First-principles data

## CrIr5 intermetallic (space group Cmmm), spins parallel
r²SCAN results
magnetic moment per atom: 0.13 μB per atom

## HfZrGeO6 (space group I4mm)
MACE-MPA-0 (machine-learned potential) results
remark: without LO-TO splitting
highest-frequency Γ mode without LO–TO splitting: 650 cm^-1

## θ-TaN (space group P-6m2), +6.75% shear strain between [1-100] and [11-20]
r2SCAN+SOC results
calculated electronic band gap: 0.00 eV
measured: unstrained TaN (ε, hexagonal B35): band gap 0 eV (a metal, no gap)

## Sn4STe3 (space group R3m), on the lattice of Ge4STe3
MACE-MPA-0 (machine-learned potential) results
Voigt–Reuss–Hill shear modulus: 15.80 GPa
Young's modulus (Voigt–Reuss–Hill average): 44.40 GPa
single-crystal elastic constant C11: 102.5 GPa
single-crystal elastic constant C12: 52.51 GPa
single-crystal elastic constant C13: 77.49 GPa
single-crystal elastic constant C33: 84.64 GPa

## U2W intermetallic (space group I4/mmm)
r²SCAN results
crystallographic density Dx: 19.35 g/cc
mean NN distance: 2.838 angstrom
cell length a: 3.423 angstrom
lattice parameter c: 9.667 angstrom
W-site bond length averaged over the 14 nearest neighbours: 3.125 angstrom

## UFeAl intermetallic (space group P-62m)
GGA-PBEsol results
crystallographic density Dx: 11.28 g/cc
mean NN distance: 2.575 angstrom
cell length a: 6.425 angstrom
lattice parameter c: 3.964 angstrom
Al-site bond length averaged over the 12 nearest neighbours: 2.791 angstrom
measured: a = 6.67 Å (Fe2P type)

## nickel aluminum fluoride NiAlF6 (space group R-3)
PET-OMat-S (machine-learned potential) results
single-crystal elastic constant C44: 75.81 GPa
Poisson's ratio νH in the Hill approximation: 0.108
longitudinal sound velocity vl (polycrystalline): 5.805 km/s
vt (polycrystal): 3.847 km/s
Debye temperature from elastic wave velocities: 555.3 K

## Mo2Ru7Co (space group P3m1)
PET-OMat-S (machine-learned potential) results
remark: without LO-TO splitting
highest-frequency Γ mode without LO–TO splitting: 246 cm^-1

## Au8AgIn2 intermetallic (space group C2/m)
GGA-PBEsol results
calculated electronic band gap: 0.00 eV

## Cu3Au-type Mn3Ge, +1.6% biaxial strain in the (111) plane
r²SCAN results
remark: doubtful
near-Fermi-level density of states (DOS, window half-width ≈ 0.2 eV): 0.716 states/eV per atom
spin polarization near the Fermi level: -28.72 %

## Au4Ag2Cd3 intermetallic (space group C2/m)
PET-OMAD-S (machine-learned potential) results
remark: without LO-TO splitting
highest-frequency Γ mode without LO–TO splitting: 163 cm^-1

## GeSn3S7Se (space group R3m)
GGA-PBEsol results
formation enthalpy: -0.36 eV per atom